DFT results

The O_i^{×} defect in Y6PtIn2 (space group P-62m) (27-atom cell, μi = μi(pure element)) was studied in MACE-MPA-0 (machine-learned potential), where its energy of formation equals -5.72 eV.

Within DFT (PBEsol), CuSn2S4 (space group Fd-3m) is found to have an electronic density of states near the Fermi level (within about 0.4 eV) of 0.372 states/eV per atom.